{"compound": "monoclinic Ta₃Si₂Ge₄", "space_group": "C2", "method": "PBE", "electronic density of states near the Fermi level (within about 0.4 eV) [states/eV per atom]": 0.310}
{"compound": "hexagonal VPBr", "space_group": "P6₃mc", "system": "Se atom occupying a Br lattice site (Se_{Br}), substituted fraction x = 1/8", "method": "PBE+D3(BJ)", "electronic density of states near the Fermi level (within about 0.4 eV) [states/eV per atom]": 0.632, "spin polarization near the Fermi level [%]": -0.68, "total spin magnetic moment of the cell [μ_B]": 4.158, "largest atomic spin magnetic moment [μ_B]": 0.490}
{"compound": "MoReS2Te2", "space_group": "Imm2", "system": "As substituting for S (next to 2 Mo and 1 Re), 1 in 8", "method": "PBEsol", "electronic density of states near the Fermi level (within about 0.4 eV) [states/eV per atom]": 0.449}
{"compound": "NbWSi4", "space_group": "Cmmm", "method": "r2SCAN", "electronic density of states near the Fermi level (within about 0.4 eV) [states/eV per atom]": 0.255}